DFT results

| Compound | System | Functional | Remark | Result |
|---|---|---|---|---|
| a-Si3N4 with 4.3 NH2/nm² and 4.3 NH/nm² | (1-ethyl-1,4-cyclohexadiene)(ethylbenzene)ruthenium adsorbed on a full inhibitor layer of acetic acid (bound by AcOH + NH2* → C2H3O2* + NH3; 4.3 per nm²), 1.16 nm² cell, gas at 10 Pa | transition-state theory on r2SCAN+rVV10 | not checked against measurements; crowded by its periodic images; one patch of a glass that a learned potential made; the slab has a lower form; with estimated vibrations | log10 of the equilibrium fractional coverage of the molecular (non-dissociated) precursor state at 250 °C, ignoring its reactions -6.8 |
| amorphous SiO2 with 4.1 OH per 100 Å² of surface | HfCl4 adsorbed on a full inhibitor layer of pivalic acid (bound by tBuCOOH + OH* → C5H9O2* + H2O; 2.8 per nm²), 1.45 nm² cell, gas at 10 Pa | transition-state theory on optB88-vdW//r2SCAN+rVV10 | not checked against measurements; one patch of a glass that a learned potential made; the slab has a lower form; with estimated vibrations | log10 of the equilibrium fractional coverage of the molecular (non-dissociated) precursor state at 250 °C, ignoring its reactions -2.5 |
| bare W(110) | MoOCl4 adsorbed on a full inhibitor layer of aniline (bound by aniline → C6H6N* + ½ H2; 2.0 per nm²), 1.48 nm² cell, gas at 10 Pa | transition-state theory on optB88-vdW//r2SCAN+rVV10 | not checked against measurements; with estimated vibrations | log10 of the equilibrium fractional coverage of the molecular (non-dissociated) precursor state at 400 °C, ignoring its reactions 0.0 |
| bare Ru(0001) surface | trichloro(cyclopentadienyl)hafnium adsorbed on a full inhibitor layer of butanethiol (bound by BuSH → C4H9S* + ½ H2; 5.7 per nm²), 1.57 nm² cell, gas at 10 Pa | transition-state theory on r2SCAN+rVV10 | not checked against measurements; with estimated vibrations | log10 of the equilibrium fractional coverage of the molecular (non-dissociated) precursor state at 250 °C, ignoring its reactions -10.3 |
| bare Cu(111) surface | tetrakis(dimethylamido)hafnium adsorbed on a full inhibitor layer of acetylacetone (enol) (bound by Hacac → C5H7O2* + ½ H2; 2.7 per nm²), 1.48 nm² cell, gas at 10 Pa | transition-state theory on rev-vdW-DF2//r2SCAN+rVV10 | not checked against measurements; includes a rearrangement of the surface; the inhibitors move aside, over an unknown barrier; with estimated vibrations | log10 of the equilibrium fractional coverage of the molecular (non-dissociated) precursor state at 250 °C, ignoring its reactions -8.1 |
| clean TiN(100) | HfCl4 adsorbed on a full inhibitor layer of butylphosphonic acid (bound by BuPO3H2 → PC4H10O3* + ½ H2; 5.6 per nm²), 1.78 nm² cell, gas at 10 Pa | transition-state theory on rev-vdW-DF2//r2SCAN+rVV10 | not checked against measurements; its electronic state is in doubt; with estimated vibrations | log10 of the equilibrium fractional coverage of the molecular (non-dissociated) precursor state at 250 °C, ignoring its reactions -10.8 |
| amorphous Al2O3 with 7.2 OH per 100 Å² of surface | Mo(CO)6 adsorbed on a full inhibitor layer of butylamine (bound by BuNH2 + OH* → C4H10N* + H2O; 3.6 per nm²), 1.11 nm² cell, gas at 10 Pa | transition-state theory on HSE06-D3(BJ)//r2SCAN+rVV10 | not checked against measurements; one patch of a glass that a learned potential made; the slab has a lower form; with estimated vibrations | log10 of the equilibrium fractional coverage of the molecular (non-dissociated) precursor state at 250 °C, ignoring its reactions -8.6 |
| bare Mo(110) | Mo(C6H6)2 adsorbed on a full inhibitor layer of acetylacetone (enol) (bound by Hacac → C5H7O2* + ½ H2; 3.3 per nm²), 1.54 nm² cell, gas at 10 Pa | transition-state theory on rev-vdW-DF2//r2SCAN+rVV10 | not checked against measurements; a structure isn't fully relaxed; with estimated vibrations | log10 of the equilibrium fractional coverage of the molecular (non-dissociated) precursor state at 250 °C, ignoring its reactions -8.9 |